First-principles data

InGaZnO4 in a low-density amorphous state at 5.24 g/cm³, O atom (neighbours Zn at 1.84 Å (which has 3 O), Ga at 1.86 Å (4 O), Zn at 1.90 Å (4 O); 3.05 Å from the defect) at an O vacancy (charge +2; the missing O was bonded to 2 Ga and 1 Zn; nearest metals Zn at 2.8 Å, Ga at 3.0 Å, Ga at 3.1 Å, Ga at 3.1 Å and Zn at 3.1 Å), spectral broadening 1 eV, measured ZnO peak used as the energy calibration standard by r²SCAN with half a core hole (remark: not checked against measurements; a learned potential made the glass; includes a lasting rearrangement of the glass) => oxygen K-edge photoabsorption cross section at peak 1 of 2 1.21 Mb, O K-edge absorption cross section at the 2nd of 2 peaks 0.54 Mb
amorphous In-Ga-Zn-O (In:Ga:Zn = 1:1:4), O atom (neighbours Zn at 1.84 Å (which has 4 O), Zn at 1.97 Å (4 O), In at 2.05 Å (5 O)), non-defective cell, melt-quench realization 3, spectrum broadened by 1 eV, photon energies calibrated using the experimental ZnO peak by r²SCAN with half a core hole (remark: not checked against measurements; a learned potential made the glass) => oxygen K-edge photoabsorption cross section at peak 1 of 3 0.86 Mb, O K-edge absorption cross section at the 2nd of 3 peaks 0.81 Mb, O K-edge XAS peak height (absolute cross section, 3rd of 3 peaks) 0.47 Mb
amorphous In-Ga-Zn-O (In:Ga:Zn = 1:3:6), O atom (neighbours Zn at 1.91 Å (which has 3 O), Ga at 1.93 Å (4 O), Zn at 1.99 Å (4 O), Zn at 2.17 Å (4 O); 2.67 Å from the defect) at an O vacancy (charge 0; the missing O was bonded to 1 Ga and 3 Zn; nearest metals Zn at 1.5 Å, Ga at 1.5 Å, Zn at 2.0 Å, Zn at 2.3 Å and Zn at 3.4 Å), spectral broadening 1 eV, measured ZnO peak used as the energy calibration standard by LAK with a full core hole on r²SCAN geometries (remark: not checked against measurements; a learned potential made the glass) => oxygen K-edge photoabsorption cross section at peak 1 of 3 0.93 Mb, O K-edge absorption cross section at the 2nd of 3 peaks 0.82 Mb, O K-edge XAS peak height (absolute cross section, 3rd of 3 peaks) 0.62 Mb
amorphous In-Ga-Zn oxide (In:Ga:Zn = 5:1:3), O atom (neighbours Zn at 1.97 Å (which has 4 O), In at 2.13 Å (5 O), In at 2.22 Å (4 O), In at 2.35 Å (6 O); 2.66 Å from the defect) at an O vacancy (charge 0; the missing O was bonded to 3 In and 1 Ga; nearest metals In at 2.0 Å, In at 2.1 Å, In at 2.3 Å, Ga at 2.6 Å and In at 3.5 Å), 1 eV broadening, energy scale calibrated to ZnO's measured peak by r²SCAN with half a core hole (remark: not checked against measurements; a learned potential made the glass; it may ionize in a larger cell) => oxygen K-edge photoabsorption cross section at peak 1 of 3 0.93 Mb, O K-edge absorption cross section at the 2nd of 3 peaks 1.05 Mb, O K-edge XAS peak height (absolute cross section, 3rd of 3 peaks) 0.83 Mb
amorphous In-Ga-Zn oxide (In:Ga:Zn = 1:1:2), O atom (neighbours Ga at 1.89 Å (which has 4 O), Zn at 1.97 Å (5 O), Zn at 2.06 Å (4 O), In at 2.63 Å (6 O); 2.02 Å from the defect) at an O vacancy (charge +2; the missing O was bonded to 2 In and 2 Zn; nearest metals Zn at 2.0 Å, In at 2.4 Å, In at 2.4 Å, Zn at 3.0 Å and Ga at 3.4 Å), 1 eV broadening, energy scale calibrated to ZnO's measured peak by LAK with a full core hole on r²SCAN geometries (remark: not checked against measurements; a learned potential made the glass; includes a lasting rearrangement of the glass) => oxygen K-edge photoabsorption cross section at peak 1 of 3 0.83 Mb, O K-edge absorption cross section at the 2nd of 3 peaks 0.91 Mb, O K-edge XAS peak height (absolute cross section, 3rd of 3 peaks) 0.39 Mb
amorphous oxide of In and Ga in the atomic ratio 3:1, O atom (neighbours Ga at 1.86 Å (which has 4 O), In at 2.09 Å (6 O), In at 2.15 Å (6 O); 3.41 Å from the defect) at an O vacancy (charge +2; the missing O was bonded to 3 In and 1 Ga; nearest metals In at 2.4 Å, In at 2.4 Å, In at 2.7 Å, Ga at 3.0 Å and Ga at 3.5 Å), spectral broadening 1 eV, measured ZnO peak used as the energy calibration standard by r²SCAN with half a core hole (remark: not checked against measurements; a learned potential made the glass; includes a lasting rearrangement of the glass) => oxygen K-edge photoabsorption cross section at peak 1 of 2 0.95 Mb, O K-edge absorption cross section at the 2nd of 2 peaks 1.10 Mb
amorphous In-Ga-Zn-O (In:Ga:Zn = 10:1:1), O atom (of a hydroxyl; neighbours In at 2.07 Å (which has 6 O), In at 2.26 Å (6 O); H at 0.984 Å; 0.98 Å from the defect) at interstitial H (charge +1; as a hydroxyl; nearest metals Ga at 2.4 Å, In at 2.6 Å, In at 2.9 Å, In at 3.1 Å and In at 3.3 Å), spectral broadening 1 eV, measured ZnO peak used as the energy calibration standard by r²SCAN with a full core hole (remark: not checked against measurements; a learned potential made the glass; includes a lasting rearrangement of the glass) => oxygen K-edge photoabsorption cross section at peak 1 of 2 1.05 Mb, O K-edge absorption cross section at the 2nd of 2 peaks 0.98 Mb
amorphous In-Ga-Zn-O (In:Ga:Zn = 5:1:6), O atom (neighbours Ga at 1.85 Å (which has 4 O), Zn at 1.94 Å (4 O), Zn at 1.99 Å (5 O)), non-defective cell, melt-quench realization 2, spectrum broadened by 1 eV, photon energies calibrated using the experimental ZnO peak by r²SCAN with half a core hole (remark: not checked against measurements; a learned potential made the glass) => oxygen K-edge photoabsorption cross section at peak 1 of 2 1.41 Mb, O K-edge absorption cross section at the 2nd of 2 peaks 0.93 Mb
amorphous In-Ga-Zn-O (In:Ga:Zn = 1:2:1), O atom (of a hydroxyl; neighbours Ga at 2.07 Å (which has 5 O), In at 2.23 Å (6 O), In at 2.25 Å (5 O); H at 0.978 Å; 0.98 Å from the defect) at interstitial H (charge +1; as a hydroxyl; nearest metals Ga at 2.5 Å, In at 2.7 Å, Zn at 2.7 Å, In at 2.9 Å and Ga at 2.9 Å), spectral broadening 1 eV, measured ZnO peak used as the energy calibration standard by LAK with a full core hole on r²SCAN geometries (remark: not checked against measurements; a learned potential made the glass) => oxygen K-edge photoabsorption cross section at peak 1 of 3 1.28 Mb, O K-edge absorption cross section at the 2nd of 3 peaks 1.07 Mb, O K-edge XAS peak height (absolute cross section, 3rd of 3 peaks) 0.48 Mb
amorphous In-Ga-Zn-O (In:Ga:Zn = 1:3:2), O atom (neighbours Ga at 1.90 Å (which has 5 O), In at 2.09 Å (5 O), In at 2.22 Å (6 O)), non-defective cell, melt-quench realization 2, spectrum broadened by 1 eV, photon energies calibrated using the experimental ZnO peak by LAK with a full core hole on r²SCAN geometries (remark: not checked against measurements; a learned potential made the glass) => oxygen K-edge photoabsorption cross section at peak 1 of 4 1.08 Mb, O K-edge absorption cross section at the 2nd of 4 peaks 0.52 Mb, O K-edge XAS peak height (absolute cross section, 3rd of 4 peaks) 0.52 Mb, O K-edge NEXAFS peak height (absolute cross section, 4th of 4 peaks) 0.47 Mb
amorphous In-Ga-Zn oxide (In:Ga:Zn = 4:2:3), O atom (neighbours Ga at 1.79 Å (which has 4 O), Zn at 2.03 Å (4 O), In at 2.06 Å (5 O); 2.32 Å from the defect) at an O vacancy (charge +2; the missing O was bonded to 2 In, 1 Ga and 1 Zn; nearest metals Ga at 2.1 Å, In at 2.4 Å, In at 2.5 Å, Zn at 2.7 Å and In at 3.0 Å), 1 eV broadening, energy scale calibrated to ZnO's measured peak by r²SCAN with half a core hole (remark: not checked against measurements; a learned potential made the glass) => oxygen K-edge photoabsorption cross section at peak 1 of 2 1.38 Mb, O K-edge absorption cross section at the 2nd of 2 peaks 0.48 Mb
amorphous oxide of In and Zn in the atomic ratio 1:3, O atom (neighbours Zn at 1.95 Å (which has 4 O), Zn at 2.00 Å (4 O), Zn at 2.02 Å (4 O), Zn at 2.12 Å (3 O); 3.7 Å from the defect) at an O vacancy (charge 0; the missing O was bonded to 2 In and 2 Zn; nearest metals In at 1.4 Å, Zn at 2.1 Å, In at 2.7 Å, Zn at 3.2 Å and Zn at 3.3 Å), spectral broadening 1 eV, measured ZnO peak used as the energy calibration standard by LAK with a full core hole on r²SCAN geometries (remark: not checked against measurements; a learned potential made the glass; includes a lasting rearrangement of the glass) => oxygen K-edge photoabsorption cross section at peak 1 of 2 1.00 Mb, O K-edge absorption cross section at the 2nd of 2 peaks 0.35 Mb